Q: What does r²SCAN ΔSCF on r²SCAN+rVV10 geometries give for a surface Zn atom (bonded to 4 O; 1.3 Å below the adsorbate-free surface's top heavy atom; one of 4 alike) beside reacted InMe3 (split into C2H6In (on O) and CH3 (on Zn)) on hydroxyl-terminated wurtzite ZnO(0001) with bridging OH at a surface density of 5.6 nm⁻² (at a coverage of 0.92/nm²) (remark: its lab check passed, but had no case like this; the slab has an unscreened polarization field; other products may be lower)?
A: The final-state contribution to the Zn 2p3/2 core-level shift relative to the substrate peak is 0.19 eV.